First-principles data

Si2S (#63) by optB86b-vdW -> magnetization M 0.00 μ_B/atom
monoclinic Ba2BiTaO6 by r²SCAN0 -> magnetization M 0.00 μ_B/atom
Ca3AgAl3Ge2 (P-62m) by DFT (r2SCAN) -> magnetization M 0.00 μ_B/atom
Hf3Ir (#121) by r²SCAN+rVV10 (remark: the magnetic order is undecided) -> magnetization M 0.04 μ_B/atom
RbAlSiO4 (Pna21) by r²SCAN+rVV10 -> magnetization M 0.00 μ_B/atom
NaLaTa2O7 (I-4m2) by DFT (r2SCAN) -> magnetization M 0.00 μ_B/atom
CuGa3P2Se2 (P-4m2) by hybrid DFT (HSE06) -> magnetization M 0.00 μ_B/atom
GdZn2 (#227) by DFT (r2SCAN) -> magnetization M 0.00 μ_B/atom